Compound, Case, Method, Remark, Calculated mean energy of the second-lowest majority-spin Mn d level in the gap (above the valence band edge) [eV], Calculated bottom of the second-lowest majority-spin Mn d level in the gap (above the valence band edge) [eV], Calculated top of the second-lowest majority-spin Mn d level in the gap (above the valence band edge) [eV], Filling of the second-lowest majority-spin Mn d level in the gap [%], Share on Mn of the second-lowest majority-spin Mn d level in the gap [%]
ZnO in the P63mc structure containing 5.9×10²⁰ manganese impurities per cubic centimeter on 1.39% of the zinc lattice positions, "periodic array of neutral dopants, at the undoped r2SCAN lattice, no spin-orbit coupling", r2SCAN, not checked against measurements, 0.84, 0.82, 0.86, 100, 66